First-principles data

Task: estimate the Stillinger-Weber (force field) result for Hg4SeSTe2 (space group C2, No. 5).
Answer: energy of mixing from Hg2SeTe and Hg2STe in the I-42d structure 0.533 meV/atom